Q: What does DFT-PBEsol give for Chevrel-phase NpMo6Se8 (biaxial ε∥ = +1.5%, (0001) plane)?
A: The magnetization M is 0.22 μB per atom.